At the HSE06 hybrid DFT level, NiAs-type SnIr (+1.5% biaxial strain in the (11-20) plane) shows a DOS within ~0.2 eV of EF of 0.287 states/eV per atom, a mean Fermi speed of 10.39 10⁵ m/s, a strain energy of 5.621 meV atom⁻¹ and a direction-averaged in-plane stress σip (positive for tension) of 3.005 GPa.